With TASK, we obtain for CuPAsN (space group C2, No. 5) a density of states within about 0.4 eV of the Fermi level of 0.034 states/eV per atom. With PET-OMAD-S (machine-learned potential), we obtain for BaMg<sub>2</sub>Bi<sub>2</sub> (space group I4/mmm, No. 139) a shear modulus (Hill average) of 15.32 GPa, a Young's modulus (Hill average) of 39.56 GPa, an elastic constant C11 of 64.97 GPa, an elastic constant C12 of 11.65 GPa, an elastic constant C13 of 17.78 GPa and an elastic constant C33 of 59.78 GPa. Calculations on Sc<sub>4</sub>Pt<sub>3</sub>Ga (space group R-3m, No. 166) with HSE06 yield a density of states within about 0.2 eV of the Fermi level of 0.404 states/eV per atom. Calculations on Pd2Bi (space group P-62m) with PBEsol yield a lowest optical phonon at the zone centre (negative if imaginary) of 30.29 cm⁻¹. With HSE06+D3(BJ), we obtain for Sb substituting for Se (site 1 of 4) in HfSn3Se8 (space group P-1) (1 in 16) a computed gap between filled and empty levels of 0.000 eV. With HISS+SOC, we obtain for an InAl<sub>4</sub>Sb<sub>5</sub>(100) slab (space group I-4, No. 82) (9.8 Å thick film) a computed smallest direct gap of 0.933 eV. Calculations on neutral antisite Ge on the Co sublattice (Ge<sub>Co</sub>) in CaCoCuGe<sub>2</sub> (space group I-4m2, No. 119) (calculated in a cell of 25 atoms) with PBEsol yield a mean outward shift of the defect site's first shell of neighbours of 0.194 Å and a largest shift of a host atom of 0.197 Å. With PET-OMat-S (machine-learned potential), we obtain for TiRhPtZn (space group I-4m2) a volume of 15 Å³/atom.